Simulation summary

* YMn2S4 (P-1): r2SCAN mean Bader charge (Y) 2.03 e, mean Bader charge (Mn) 1.31 e, mean Bader charge (S) -1.16 e
* NaTl2InCl4 (P2/m): r2SCAN+rVV10 mean Bader charge (Na) 0.89 e, mean Bader charge (Tl) 0.72 e, mean Bader charge (In) 0.78 e, mean Bader charge (Cl) -0.78 e
* K2CdZr(C2O4)4·8H2O (No. 82): r2SCAN+rVV10 mean Bader charge (K) 0.89 e, mean Bader charge (Cd) 1.45 e, mean Bader charge (Zr) 2.74 e, mean Bader charge (H) 0.62 e, mean Bader charge (C) 1.75 e, mean Bader charge (O) -1.25 e
* Cu7ZnAl4 (P-1): r2SCAN mean Bader charge (Cu) -0.75 e, mean Bader charge (Zn) -0.13 e, mean Bader charge (Al) 1.35 e